Calculated properties

amorphous indium-gallium oxide (1:2 In:Ga), Ga atom (bonded to 6 O; 3.73 Å from the defect) at an O vacancy (charge 0; the missing O was bonded to 1 In and 2 Ga; nearest metals Ga at 1.6 Å, In at 1.7 Å, Ga at 1.9 Å, Ga at 3.0 Å and Ga at 3.4 Å) by LAK on r²SCAN geometries (remark: such values missed their lab check; a learned potential made the glass) → gallium-71 quadrupolar coupling C_Q 6.7 MHz
amorphous gallium-zinc oxide (5:1 Ga:Zn), Ga atom (bonded to 4 O; 3.78 Å from the defect) at an O vacancy holding one H (charge +1; as H on metal; the missing O was bonded to 3 Ga; nearest metals Ga at 1.7 Å, Ga at 1.8 Å, Ga at 2.6 Å, Ga at 3.3 Å and Ga at 3.4 Å) by LAK on r²SCAN geometries (remark: such values missed their lab check; a learned potential made the glass; includes a lasting rearrangement of the glass) → gallium-71 quadrupolar coupling C_Q -20.8 MHz
amorphous mixed oxide of indium, gallium and zinc in the atomic proportions 1:4:1, Ga atom (bonded to 4 O; 3.62 Å from the defect) at an O vacancy (charge +2; the missing O was bonded to 2 Ga and 1 Zn; nearest metals Ga at 2.3 Å, Zn at 2.4 Å, Ga at 2.6 Å, Ga at 3.5 Å and Ga at 3.6 Å) by r²SCAN (remark: such values missed their lab check; a learned potential made the glass) → gallium-71 quadrupolar coupling C_Q 6.9 MHz, quadrupolar asymmetry 0.85
amorphous In-Ga oxide (In:Ga = 1:5), Ga atom (bonded to 4 O; 2.65 Å from the defect) at interstitial H (charge -1; as a hydroxyl; nearest metals Ga at 2.3 Å, Ga at 2.7 Å, Ga at 2.7 Å, Ga at 2.7 Å and In at 2.8 Å) by HSE06 on r²SCAN geometries (remark: such values missed their lab check; a learned potential made the glass; metals trap two of the electrons, and in HSE06 such forms are almost never as stable as charge +1; includes a lasting rearrangement of the glass; the sign means little, as η is near 1) → gallium-71 quadrupolar coupling C_Q -10.8 MHz
glassy Ga<sub>2</sub>O<sub>3</sub>, Ga atom (bonded to 4 O at 1.82 to 1.86 Å), defect-free, quenched sample 5 by r²SCAN (remark: such values missed their lab check; a learned potential made the glass) → gallium-71 quadrupolar coupling C_Q 11.4 MHz, quadrupolar asymmetry 0.73
amorphous mixed oxide of indium, gallium and zinc in the atomic proportions 2:3:1, Ga atom (bonded to 5 O; 2.51 Å from the defect) at an O vacancy holding two H (charge +2; as one H on metal and a hydroxyl; the missing O was bonded to 2 In and 2 Ga; nearest metals Ga at 1.9 Å, Ga at 2.4 Å, In at 2.5 Å, In at 3.0 Å and In at 3.4 Å) by r²SCAN (remark: such values missed their lab check; a learned potential made the glass) → gallium-71 quadrupolar coupling C_Q 20.2 MHz, quadrupolar asymmetry 0.69
amorphous Ga-Zn oxide (Ga:Zn = 1:1), Ga atom (bonded to 4 O; 3.11 Å from the defect) at interstitial H (charge -1; as H on metal; nearest metals Zn at 1.6 Å, Zn at 1.8 Å, Ga at 3.1 Å, Ga at 3.2 Å and Zn at 3.3 Å) by HSE06 on r²SCAN geometries (remark: such values missed their lab check; a learned potential made the glass; usually not the lowest form at this charge) → gallium-71 quadrupolar coupling C_Q 14.3 MHz
amorphous In-Ga-Zn oxide (In:Ga:Zn = 3:2:1), Ga atom (bonded to 4 O; 3.22 Å from the defect) at interstitial H (charge -1; as a hydroxyl; nearest metals Zn at 2.4 Å, Zn at 2.6 Å, Ga at 2.7 Å, In at 2.7 Å and In at 3.0 Å) by HSE06 on r²SCAN geometries (remark: such values missed their lab check; a learned potential made the glass; metals trap two of the electrons, and in HSE06 such forms are almost never as stable as charge +1; includes a lasting rearrangement of the glass) → gallium-71 quadrupolar coupling C_Q 7.3 MHz
amorphous mixed oxide of indium, gallium and zinc in the atomic proportions 1:3:2, Ga atom (bonded to 5 O; to 4 O without the defect; 2.73 Å from the defect) at interstitial H (charge -1; as a hydroxyl; nearest metals Zn at 2.7 Å, Ga at 2.7 Å, Ga at 2.9 Å, In at 2.9 Å and Ga at 3.2 Å) by HSE06 on r²SCAN geometries (remark: such values missed their lab check; a learned potential made the glass; metals trap two of the electrons, and in HSE06 such forms are almost never as stable as charge +1) → gallium-71 quadrupolar coupling C_Q -9.2 MHz
amorphous indium-gallium oxide (1:1 In:Ga), Ga atom (bonded to 4 O; 3.76 Å from the defect) at an O vacancy with one H 3.0 Å away (charge +1; as H on metal; the missing O was bonded to 2 In and 2 Ga; the metals nearest to the vacant site are In at 2.2 Å, Ga at 2.4 Å, Ga at 2.4 Å, In at 2.8 Å and Ga at 3.4 Å) by r²SCAN (remark: such values missed their lab check; a learned potential made the glass; the sign means little, as η is near 1) → gallium-71 quadrupolar coupling C_Q 26.7 MHz, quadrupolar asymmetry 0.91
low-density a-InGaZnO<sub>4</sub> (ρ = 5.24 g/cm³), Ga atom (bonded to 4 O; 3.49 Å from the defect) at an O vacancy holding two H (charge 0; as two H on metals; the missing O was bonded to 1 In, 1 Ga and 1 Zn; nearest metals Ga at 1.7 Å, Zn at 2.0 Å, In at 2.6 Å, Zn at 3.0 Å and In at 3.6 Å) by LAK on r²SCAN geometries (remark: such values missed their lab check; a learned potential made the glass; includes a lasting rearrangement of the glass) → gallium-71 quadrupolar coupling C_Q 6.7 MHz
amorphous mixed oxide of indium, gallium and zinc in the atomic proportions 1:1:2, Ga atom (bonded to 4 O; 3.27 Å from the defect) at an O vacancy holding two H (charge +2; as one H on metal and a hydroxyl; the missing O was bonded to 2 In and 2 Zn; nearest metals Zn at 1.9 Å, In at 2.2 Å, In at 2.5 Å, Zn at 2.6 Å and Ga at 3.3 Å) by HSE06 on r²SCAN geometries (remark: such values missed their lab check; a learned potential made the glass) → gallium-71 quadrupolar coupling C_Q 15.2 MHz
amorphous gallium-zinc oxide (2:1 Ga:Zn), Ga atom (bonded to 5 O; 2.51 Å from the defect) at an O vacancy holding one H (charge +1; as H on metal; the missing O was bonded to 3 Ga; nearest metals Ga at 1.6 Å, Ga at 2.7 Å, Ga at 3.2 Å, Ga at 3.4 Å and Zn at 3.4 Å) by HSE06 on r²SCAN geometries (remark: such values missed their lab check; a learned potential made the glass) → gallium-71 quadrupolar coupling C_Q 24.9 MHz
amorphous mixed oxide of indium, gallium and zinc in the atomic proportions 5:1:6, Ga atom (bonded to 4 O; 3.66 Å from the defect) at an O vacancy (charge 0; the missing O was bonded to 2 In and 2 Zn; nearest metals In at 1.8 Å, In at 1.9 Å, Zn at 2.0 Å, Zn at 2.6 Å and Ga at 3.7 Å) by LAK on r²SCAN geometries (remark: such values missed their lab check; a learned potential made the glass) → gallium-71 quadrupolar coupling C_Q -10.8 MHz
amorphous mixed oxide of indium, gallium and zinc in the atomic proportions 1:2:1, Ga atom (bonded to 5 O; 3.52 Å from the defect) at interstitial H (charge -1; as H on metal; nearest metals Zn at 1.6 Å, Zn at 1.8 Å, Zn at 2.9 Å, In at 3.3 Å and Ga at 3.5 Å) by r²SCAN (remark: such values missed their lab check; a learned potential made the glass; usually not the lowest form at this charge; includes a lasting rearrangement of the glass) → gallium-71 quadrupolar coupling C_Q -16.2 MHz, quadrupolar asymmetry 0.68
amorphous In-Ga-Zn oxide (In:Ga:Zn = 2:1:3), Ga atom (bonded to 5 O at 1.87 to 1.98 Å), defect-free, quenched sample 3 by r²SCAN (remark: such values missed their lab check; a learned potential made the glass) → gallium-71 quadrupolar coupling C_Q 11.1 MHz, quadrupolar asymmetry 0.78
amorphous Ga-Zn oxide (Ga:Zn = 1:2), Ga atom (bonded to 4 O; 3.44 Å from the defect) at interstitial H (charge -1; as H on metal; nearest metals Ga at 1.6 Å, Ga at 2.4 Å, Zn at 3.0 Å, Zn at 3.2 Å and Zn at 3.3 Å) by r²SCAN (remark: such values missed their lab check; a learned potential made the glass; usually not the lowest form at this charge; includes a lasting rearrangement of the glass) → gallium-71 quadrupolar coupling C_Q 27.5 MHz, quadrupolar asymmetry 0.49
amorphous indium-gallium oxide (3:1 In:Ga), Ga atom (bonded to 4 O; 3.89 Å from the defect) at an O vacancy (charge +2; the missing O was bonded to 3 In; nearest metals In at 2.4 Å, In at 2.6 Å, In at 2.8 Å, In at 2.8 Å and Ga at 2.9 Å) by r²SCAN (remark: such values missed their lab check; a learned potential made the glass) → gallium-71 quadrupolar coupling C_Q 14.1 MHz, quadrupolar asymmetry 0.63